Simulation summary

[vdW-DF-C09] hexagonal ordered Cd0.5Zn0.5Se (P63mc, no. 186), -1.5% biaxial strain in the (0001) plane: mean electron mass = 0.08 electron masses
[GGA-PBEsol] orthorhombic Fe3PtB4 (Imm2, no. 44): density of states within about 0.2 eV of the Fermi level = 0.614 states/eV per atom, spin polarisation near the Fermi level = -60.88 %, largest spin moment on one atom = 1.276 μB
[GW (G0W0 from PBE)] ScAlO3 (R3c), at 7.5 GPa: calculated band gap = 7.41 eV
[PET-MAD-S 1.6 (machine-learned potential)] monoclinic ordered Cd0.75Zn0.25S (Pm, no. 6): energy of formation = -0.87 eV per atom